## bare Rh(111), surface Rh atom (bonded to 9 Rh, and to C of the adsorbate; 0.1 Å above the adsorbate-free surface's top heavy atom; one of 4 alike) beside the adsorbed product of the step CoCp(CO)2 → Co(C5H5)(CO)* + CO*, coverage 1.01 per nm²
r2SCAN ΔSCF on r2SCAN+rVV10 geometries results
remark: its lab check passed, but had no case like this; the product may have lower forms
Rh 3d5/2 binding energy (referenced to the Fermi level, calibrated to one measured line): 306.91 eV
ΔBE(Rh 3d5/2) vs. the substrate peak: -0.31 eV
ΔBE_initial(Rh 3d5/2) vs. substrate peak: -0.44 eV
core-hole screening contribution to the Rh 3d5/2 BE shift relative to the substrate signal: 0.13 eV

## an isolated pair of neutral H and Ca atoms, lowest electronic state found
scalar-relativistic r2SCAN results
HOMO eigenvalue at an interatomic distance of 0.6 Å: -3.40 eV
HOMO eigenvalue at an interatomic distance of 0.7 Å: -3.13 eV
HOMO eigenvalue at an interatomic distance of 0.8 Å: -3.36 eV
HOMO eigenvalue at an interatomic distance of 0.9 Å: -3.20 eV
HOMO eigenvalue at an interatomic distance of 1 Å: -3.08 eV
HOMO eigenvalue at an interatomic distance of 1.1 Å: -3.03 eV

## GaAs, Ta_Ga center, neutral defect with 2 unpaired electrons, concentration 1 × 10²⁰ cm⁻³
r2SCAN + T-matrix and Boltzmann transport results
remark: this method missed its lab check; leaves out scattering by the defect's spin or reorientation
avg. phonon-defect relaxation rate 1/τ_def (f = 0.5 THz): 0.053 ns⁻¹
avg. phonon-defect relaxation rate 1/τ_def (f = 1 THz): 1.1 ns⁻¹
avg. phonon-defect relaxation rate 1/τ_def (f = 1.5 THz): 13 ns⁻¹
avg. phonon-defect relaxation rate 1/τ_def (f = 2 THz): 76 ns⁻¹
avg. phonon-defect relaxation rate 1/τ_def (f = 3 THz): 34 ns⁻¹
avg. phonon-defect relaxation rate 1/τ_def (f = 4 THz): 9.5 ns⁻¹

## vapor-phase conversion of SiCl₄ and SiH₄ into SiHCl₃ and SiH₃Cl by exchange of ligands
ωB97X-D3(BJ) results
entropy of reaction at 298 K and 1 bar: 29.0 J/(mol K)
ΔZPVE from reactants to products: 5.1 kJ mol⁻¹